| Crystal | Space group | Method | Result |
|---|---|---|---|
| Ca4Ag3Ga | Pmm2 | DFT (r2SCAN) | elastic stiffness C11 41.1 GPa; elastic stiffness C12 34.7 GPa; elastic stiffness C13 26.0 GPa; elastic stiffness C22 61.1 GPa; elastic stiffness C23 34.2 GPa; elastic stiffness C33 59.6 GPa |
| Cs3BaMg2H9 | P-3m1 | DFT (r2SCAN) | average electron effective mass 0.54 m_e |